Calculated properties

Compound; Space group; System; Theory; Remark; Substitutional energy [eV]
Zr6CuTe2; P31m; Cl substituting for Te, 1 in 12; PET-OMat-S (machine-learned potential); -; 1.26
NiAs-type AlAs; P6₃/mmc, hexagonal; aluminum-site vanadium, on 1 of 36 sublattice sites; MACE-MPA-0 (machine-learned potential); -; -0.09
Al₅RhCa; P4/mmm, tetragonal; Pb_{Al} center (12-fold site), on 1 of 20 sublattice sites; DFT (PBEsol); -; 0.07
Pt₄Sr₃Ge₂; C2/m, monoclinic; La_{Sr} center (12-fold site), on 1 of 9 sublattice sites; WC; doubtful: it includes the strain energy of another functional's geometry; -0.56